First-principles data

Crystal & Space group & System & Method & Remark & Result \\
\hline
Ba7Ca2Mn5O20 & #5 & temperature: 300 & r2SCAN+U & without scattering by spins & r2SCAN+U Boltzmann-transport lattice thermal conductivity κl along the highest-κ direction at room temperature 0.91 W/m·K; average lattice thermal conductivity of the isotopically pure crystal at room temperature (BTE, r2SCAN+U) 0.81 W/m·K; r2SCAN+U phonon thermal conductivity in the a direction at room temperature from Boltzmann transport theory 0.91 W/m·K; lattice contribution to the thermal conductivity along b at room temperature (Peierls–Boltzmann equation, r2SCAN with a Hubbard U correction) 0.87 W/m·K; κph ∥ c (300 K, BTE, r2SCAN with Hubbard U) 0.66 W/m·K \\
PtVO4 & #109 & temperature: 300, grain: 50 & r2SCAN+U & without scattering by spins & r2SCAN+U Boltzmann-transport lattice thermal conductivity κl along the highest-κ direction at room temperature 33.83 W/m·K; average lattice thermal conductivity of the isotopically pure crystal at room temperature (BTE, r2SCAN+U) 26.27 W/m·K; r2SCAN+U phonon thermal conductivity in the a direction at room temperature from Boltzmann transport theory 22.34 W/m·K; lattice contribution to the thermal conductivity along b at room temperature (Peierls–Boltzmann equation, r2SCAN with a Hubbard U correction) 22.34 W/m·K; κph ∥ c (300 K, BTE, r2SCAN with Hubbard U) 33.83 W/m·K \\
CaNi3O7 & #148 & temperature: 300 & r2SCAN+U & - & r2SCAN+U Boltzmann-transport lattice thermal conductivity κl along the highest-κ direction at room temperature 24.23 W/m·K; average lattice thermal conductivity of the isotopically pure crystal at room temperature (BTE, r2SCAN+U) 18.68 W/m·K; four-phonon scattering fraction for heat-carrying modes at room temperature from the Boltzmann transport equation with r2SCAN+U 3.0 %; mean free path at which the normalized cumulative κph reaches 0.5 at room temperature in r²SCAN+U BTE calculations 78.6 nm; r2SCAN+U phonon thermal conductivity in the a direction at room temperature from Boltzmann transport theory 24.23 W/m·K; lattice contribution to the thermal conductivity along b at room temperature (Peierls–Boltzmann equation, r2SCAN with a Hubbard U correction) 24.23 W/m·K \\
Cu3Ta7O19 & #2 & temperature: 300 & r2SCAN+U & - & r2SCAN+U Boltzmann-transport lattice thermal conductivity κl along the highest-κ direction at room temperature 2.82 W/m·K; average lattice thermal conductivity of the isotopically pure crystal at room temperature (BTE, r2SCAN+U) 2.51 W/m·K; four-phonon scattering fraction for heat-carrying modes at room temperature from the Boltzmann transport equation with r2SCAN+U 10.0 %; mean free path at which the normalized cumulative κph reaches 0.5 at room temperature in r²SCAN+U BTE calculations 3.7 nm; r2SCAN+U phonon thermal conductivity in the a direction at room temperature from Boltzmann transport theory 2.18 W/m·K; lattice contribution to the thermal conductivity along b at room temperature (Peierls–Boltzmann equation, r2SCAN with a Hubbard U correction) 2.49 W/m·K \\
Mg3VO4 & #221 & temperature: 300 & r2SCAN+U & without scattering by spins & r2SCAN+U Boltzmann-transport lattice thermal conductivity κl along the highest-κ direction at room temperature 44.74 W/m·K; average lattice thermal conductivity of the isotopically pure crystal at room temperature (BTE, r2SCAN+U) 47.04 W/m·K; r2SCAN+U phonon thermal conductivity in the a direction at room temperature from Boltzmann transport theory 44.74 W/m·K; lattice contribution to the thermal conductivity along b at room temperature (Peierls–Boltzmann equation, r2SCAN with a Hubbard U correction) 44.74 W/m·K; κph ∥ c (300 K, BTE, r2SCAN with Hubbard U) 44.74 W/m·K \\
NaCuO2 & #12 & temperature: 300 & r2SCAN+U & - & r2SCAN+U Boltzmann-transport lattice thermal conductivity κl along the highest-κ direction at room temperature 40.04 W/m·K; average lattice thermal conductivity of the isotopically pure crystal at room temperature (BTE, r2SCAN+U) 18.73 W/m·K; four-phonon scattering fraction for heat-carrying modes at room temperature from the Boltzmann transport equation with r2SCAN+U 13.4 %; mean free path at which the normalized cumulative κph reaches 0.5 at room temperature in r²SCAN+U BTE calculations 24.8 nm; r2SCAN+U phonon thermal conductivity in the a direction at room temperature from Boltzmann transport theory 6.31 W/m·K; lattice contribution to the thermal conductivity along b at room temperature (Peierls–Boltzmann equation, r2SCAN with a Hubbard U correction) 40.04 W/m·K \\
Ba2MoO5 & #19 & temperature: 300 & r2SCAN+U & - & r2SCAN+U Boltzmann-transport lattice thermal conductivity κl along the highest-κ direction at room temperature 1.73 W/m·K; average lattice thermal conductivity of the isotopically pure crystal at room temperature (BTE, r2SCAN+U) 1.35 W/m·K; four-phonon scattering fraction for heat-carrying modes at room temperature from the Boltzmann transport equation with r2SCAN+U 7.0 %; mean free path at which the normalized cumulative κph reaches 0.5 at room temperature in r²SCAN+U BTE calculations 14.0 nm; r2SCAN+U phonon thermal conductivity in the a direction at room temperature from Boltzmann transport theory 1.16 W/m·K; lattice contribution to the thermal conductivity along b at room temperature (Peierls–Boltzmann equation, r2SCAN with a Hubbard U correction) 1.73 W/m·K \\
Sr2AgCu2V3O12 & I41/a & temperature: 300 & r2SCAN+U & without scattering by spins & r2SCAN+U Boltzmann-transport lattice thermal conductivity κl along the highest-κ direction at room temperature 1.19 W/m·K; average lattice thermal conductivity of the isotopically pure crystal at room temperature (BTE, r2SCAN+U) 1.12 W/m·K; r2SCAN+U phonon thermal conductivity in the a direction at room temperature from Boltzmann transport theory 1.19 W/m·K; lattice contribution to the thermal conductivity along b at room temperature (Peierls–Boltzmann equation, r2SCAN with a Hubbard U correction) 1.19 W/m·K; κph ∥ c (300 K, BTE, r2SCAN with Hubbard U) 0.97 W/m·K \\
NbV3O4(PO4)4 & I4 & temperature: 300 & r2SCAN+U & - & r2SCAN+U Boltzmann-transport lattice thermal conductivity κl along the highest-κ direction at room temperature 8.70 W/m·K; average lattice thermal conductivity of the isotopically pure crystal at room temperature (BTE, r2SCAN+U) 6.66 W/m·K; four-phonon scattering fraction for heat-carrying modes at room temperature from the Boltzmann transport equation with r2SCAN+U 10.3 %; mean free path at which the normalized cumulative κph reaches 0.5 at room temperature in r²SCAN+U BTE calculations 48.7 nm; r2SCAN+U phonon thermal conductivity in the a direction at room temperature from Boltzmann transport theory 8.70 W/m·K; lattice contribution to the thermal conductivity along b at room temperature (Peierls–Boltzmann equation, r2SCAN with a Hubbard U correction) 8.70 W/m·K \\
CaNpO4 & #65 & temperature: 300 & r2SCAN+U & without scattering by spins & r2SCAN+U Boltzmann-transport lattice thermal conductivity κl along the highest-κ direction at room temperature 15.63 W/m·K; average lattice thermal conductivity of the isotopically pure crystal at room temperature (BTE, r2SCAN+U) 9.68 W/m·K; r2SCAN+U phonon thermal conductivity in the a direction at room temperature from Boltzmann transport theory 5.95 W/m·K; lattice contribution to the thermal conductivity along b at room temperature (Peierls–Boltzmann equation, r2SCAN with a Hubbard U correction) 7.40 W/m·K; κph ∥ c (300 K, BTE, r2SCAN with Hubbard U) 15.63 W/m·K \\
NaTi2Cl9 & #176 & temperature: 300 & r2SCAN+U+rVV10 & - & r2SCAN+U Boltzmann-transport lattice thermal conductivity κl along the highest-κ direction at room temperature 0.83 W/m·K; average lattice thermal conductivity of the isotopically pure crystal at room temperature (BTE, r2SCAN+U) 0.64 W/m·K; four-phonon scattering fraction for heat-carrying modes at room temperature from the Boltzmann transport equation with r2SCAN+U 23.7 %; mean free path at which the normalized cumulative κph reaches 0.5 at room temperature in r²SCAN+U BTE calculations 3.8 nm; r2SCAN+U phonon thermal conductivity in the a direction at room temperature from Boltzmann transport theory 0.54 W/m·K; lattice contribution to the thermal conductivity along b at room temperature (Peierls–Boltzmann equation, r2SCAN with a Hubbard U correction) 0.54 W/m·K \\
Mo2O3(PO4)2 & #42 & temperature: 300 & r2SCAN+U & - & r2SCAN+U Boltzmann-transport lattice thermal conductivity κl along the highest-κ direction at room temperature 2.37 W/m·K; average lattice thermal conductivity of the isotopically pure crystal at room temperature (BTE, r2SCAN+U) 1.56 W/m·K; four-phonon scattering fraction for heat-carrying modes at room temperature from the Boltzmann transport equation with r2SCAN+U 32.2 %; mean free path at which the normalized cumulative κph reaches 0.5 at room temperature in r²SCAN+U BTE calculations 1.4 nm; r2SCAN+U phonon thermal conductivity in the a direction at room temperature from Boltzmann transport theory 1.24 W/m·K; lattice contribution to the thermal conductivity along b at room temperature (Peierls–Boltzmann equation, r2SCAN with a Hubbard U correction) 2.37 W/m·K \\
Lu2Ni2O7 & #227 & temperature: 300, grain: 50 & r2SCAN+U & - & r2SCAN+U Boltzmann-transport lattice thermal conductivity κl along the highest-κ direction at room temperature 8.64 W/m·K; average lattice thermal conductivity of the isotopically pure crystal at room temperature (BTE, r2SCAN+U) 8.71 W/m·K; four-phonon scattering fraction for heat-carrying modes at room temperature from the Boltzmann transport equation with r2SCAN+U 12.6 %; mean free path at which the normalized cumulative κph reaches 0.5 at room temperature in r²SCAN+U BTE calculations 90.3 nm; r2SCAN+U phonon thermal conductivity in the a direction at room temperature from Boltzmann transport theory 8.64 W/m·K; lattice contribution to the thermal conductivity along b at room temperature (Peierls–Boltzmann equation, r2SCAN with a Hubbard U correction) 8.64 W/m·K \\
NaMoO2 & #166 & temperature: 300 & r2SCAN+U & without scattering by spins & r2SCAN+U Boltzmann-transport lattice thermal conductivity κl along the highest-κ direction at room temperature 25.68 W/m·K; average lattice thermal conductivity of the isotopically pure crystal at room temperature (BTE, r2SCAN+U) 21.11 W/m·K; r2SCAN+U phonon thermal conductivity in the a direction at room temperature from Boltzmann transport theory 25.68 W/m·K; lattice contribution to the thermal conductivity along b at room temperature (Peierls–Boltzmann equation, r2SCAN with a Hubbard U correction) 25.68 W/m·K; κph ∥ c (300 K, BTE, r2SCAN with Hubbard U) 7.41 W/m·K \\
KCu3O4 & #123 & temperature: 300 & r2SCAN+U & without scattering by spins & r2SCAN+U Boltzmann-transport lattice thermal conductivity κl along the highest-κ direction at room temperature 6.01 W/m·K; average lattice thermal conductivity of the isotopically pure crystal at room temperature (BTE, r2SCAN+U) 4.36 W/m·K; r2SCAN+U phonon thermal conductivity in the a direction at room temperature from Boltzmann transport theory 6.01 W/m·K; lattice contribution to the thermal conductivity along b at room temperature (Peierls–Boltzmann equation, r2SCAN with a Hubbard U correction) 6.01 W/m·K; κph ∥ c (300 K, BTE, r2SCAN with Hubbard U) 0.99 W/m·K \\
delafossite CuCoO2 & - & temperature: 300 & r2SCAN+U+rVV10 & - & r2SCAN+U Boltzmann-transport lattice thermal conductivity κl along the highest-κ direction at room temperature 125.21 W/m·K; average lattice thermal conductivity of the isotopically pure crystal at room temperature (BTE, r2SCAN+U) 128.03 W/m·K; four-phonon scattering fraction for heat-carrying modes at room temperature from the Boltzmann transport equation with r2SCAN+U 12.0 %; mean free path at which the normalized cumulative κph reaches 0.5 at room temperature in r²SCAN+U BTE calculations 149.7 nm; r2SCAN+U phonon thermal conductivity in the a direction at room temperature from Boltzmann transport theory 125.21 W/m·K; lattice contribution to the thermal conductivity along b at room temperature (Peierls–Boltzmann equation, r2SCAN with a Hubbard U correction) 125.21 W/m·K \\
AgCu4Ta3O12 & #2 & temperature: 300 & r2SCAN+U & without scattering by spins & r2SCAN+U Boltzmann-transport lattice thermal conductivity κl along the highest-κ direction at room temperature 3.60 W/m·K; average lattice thermal conductivity of the isotopically pure crystal at room temperature (BTE, r2SCAN+U) 3.30 W/m·K; r2SCAN+U phonon thermal conductivity in the a direction at room temperature from Boltzmann transport theory 3.13 W/m·K; lattice contribution to the thermal conductivity along b at room temperature (Peierls–Boltzmann equation, r2SCAN with a Hubbard U correction) 3.32 W/m·K; κph ∥ c (300 K, BTE, r2SCAN with Hubbard U) 3.14 W/m·K \\
BaCu2O4 & P4/mnc & temperature: 300 & r2SCAN+U & - & r2SCAN+U Boltzmann-transport lattice thermal conductivity κl along the highest-κ direction at room temperature 27.49 W/m·K; average lattice thermal conductivity of the isotopically pure crystal at room temperature (BTE, r2SCAN+U) 11.61 W/m·K; four-phonon scattering fraction for heat-carrying modes at room temperature from the Boltzmann transport equation with r2SCAN+U 14.6 %; mean free path at which the normalized cumulative κph reaches 0.5 at room temperature in r²SCAN+U BTE calculations 19.5 nm; r2SCAN+U phonon thermal conductivity in the a direction at room temperature from Boltzmann transport theory 3.22 W/m·K; lattice contribution to the thermal conductivity along b at room temperature (Peierls–Boltzmann equation, r2SCAN with a Hubbard U correction) 3.22 W/m·K \\
Cd2Ni3O8 & #12 & temperature: 300 & r2SCAN+U+rVV10 & - & r2SCAN+U Boltzmann-transport lattice thermal conductivity κl along the highest-κ direction at room temperature 15.76 W/m·K; average lattice thermal conductivity of the isotopically pure crystal at room temperature (BTE, r2SCAN+U) 13.74 W/m·K; four-phonon scattering fraction for heat-carrying modes at room temperature from the Boltzmann transport equation with r2SCAN+U 3.6 %; mean free path at which the normalized cumulative κph reaches 0.5 at room temperature in r²SCAN+U BTE calculations 82.1 nm; r2SCAN+U phonon thermal conductivity in the a direction at room temperature from Boltzmann transport theory 12.06 W/m·K; lattice contribution to the thermal conductivity along b at room temperature (Peierls–Boltzmann equation, r2SCAN with a Hubbard U correction) 13.00 W/m·K \\
Ni2SiO4 spinel & - & temperature: 300 & r2SCAN+U & without scattering by spins & r2SCAN+U Boltzmann-transport lattice thermal conductivity κl along the highest-κ direction at room temperature 28.11 W/m·K; average lattice thermal conductivity of the isotopically pure crystal at room temperature (BTE, r2SCAN+U) 28.86 W/m·K; r2SCAN+U phonon thermal conductivity in the a direction at room temperature from Boltzmann transport theory 28.11 W/m·K; lattice contribution to the thermal conductivity along b at room temperature (Peierls–Boltzmann equation, r2SCAN with a Hubbard U correction) 28.11 W/m·K; κph ∥ c (300 K, BTE, r2SCAN with Hubbard U) 28.11 W/m·K \\
CuSeO3 & Pbca & temperature: 300 & r2SCAN+U & without scattering by spins & r2SCAN+U Boltzmann-transport lattice thermal conductivity κl along the highest-κ direction at room temperature 5.97 W/m·K; average lattice thermal conductivity of the isotopically pure crystal at room temperature (BTE, r2SCAN+U) 4.17 W/m·K; r2SCAN+U phonon thermal conductivity in the a direction at room temperature from Boltzmann transport theory 1.83 W/m·K; lattice contribution to the thermal conductivity along b at room temperature (Peierls–Boltzmann equation, r2SCAN with a Hubbard U correction) 5.97 W/m·K; κph ∥ c (300 K, BTE, r2SCAN with Hubbard U) 4.55 W/m·K \\
V2Si2O7 & P-31m & temperature: 300 & r2SCAN+U & without scattering by spins & r2SCAN+U Boltzmann-transport lattice thermal conductivity κl along the highest-κ direction at room temperature 35.17 W/m·K; average lattice thermal conductivity of the isotopically pure crystal at room temperature (BTE, r2SCAN+U) 31.06 W/m·K; r2SCAN+U phonon thermal conductivity in the a direction at room temperature from Boltzmann transport theory 35.17 W/m·K; lattice contribution to the thermal conductivity along b at room temperature (Peierls–Boltzmann equation, r2SCAN with a Hubbard U correction) 35.17 W/m·K; κph ∥ c (300 K, BTE, r2SCAN with Hubbard U) 22.60 W/m·K \\
CoBO3 & #167 & temperature: 300 & r2SCAN+U+rVV10 & - & r2SCAN+U Boltzmann-transport lattice thermal conductivity κl along the highest-κ direction at room temperature 78.14 W/m·K; average lattice thermal conductivity of the isotopically pure crystal at room temperature (BTE, r2SCAN+U) 76.65 W/m·K; four-phonon scattering fraction for heat-carrying modes at room temperature from the Boltzmann transport equation with r2SCAN+U 2.0 %; mean free path at which the normalized cumulative κph reaches 0.5 at room temperature in r²SCAN+U BTE calculations 138.8 nm; r2SCAN+U phonon thermal conductivity in the a direction at room temperature from Boltzmann transport theory 78.14 W/m·K; lattice contribution to the thermal conductivity along b at room temperature (Peierls–Boltzmann equation, r2SCAN with a Hubbard U correction) 78.14 W/m·K \\
Cu3WO6 & #205 & temperature: 300 & r2SCAN+U & without scattering by spins & r2SCAN+U Boltzmann-transport lattice thermal conductivity κl along the highest-κ direction at room temperature 1.58 W/m·K; average lattice thermal conductivity of the isotopically pure crystal at room temperature (BTE, r2SCAN+U) 1.58 W/m·K; r2SCAN+U phonon thermal conductivity in the a direction at room temperature from Boltzmann transport theory 1.58 W/m·K; lattice contribution to the thermal conductivity along b at room temperature (Peierls–Boltzmann equation, r2SCAN with a Hubbard U correction) 1.58 W/m·K; κph ∥ c (300 K, BTE, r2SCAN with Hubbard U) 1.58 W/m·K \\